* monoclinic Ga3AsS3 (Cm, #8): DFT-r2SCAN bulk modulus B0 45 GPa
* tetragonal TiTaFe2Ir2Al2 (P-4m2, #115): DFT-r2SCAN bulk modulus B0 212 GPa